DFT results

Q: What does HISS give for a (100) film of LaAg2Zn2 (about 8 Å thick (on the ordered crystal's own axes), with Hg for the outermost Ag)?
A: The electron work function is 3.66 eV.

Q: What does hybrid DFT (HSE06) give for Y2HfN3(001) surface (I4/mmm) (slab thickness = 14.1 Å)?
A: The electron work function is 2.16 eV.